DFT results

We ran DFT (PBE) on calcium strontium titanium oxide (CaSrTi2O6) [#99] ((001) in-plane biaxial strain of -1.5%) (remark: doubtful) and found that its effective mass of electrons is 0.70 mₑ.